DFT results

When the removal of one surface atom as SiH2(g) on Si(110), each top Si atom capped by one H, after adsorption of 4.8 H nm⁻² (1.25 nm² cell) is calculated with rev-vdW-DF2//r²SCAN+rVV10 (remark: not checked against measurements; a rebuilt layer, which a real surface needn't reach; an upper bound), the removal energy (at the easiest site found, with any ligands taken from the surface) is 2.59 eV.